First-principles data

## Au4 Nb1 (I4/m)
PBEsol results
volume: 17.0 Å³/atom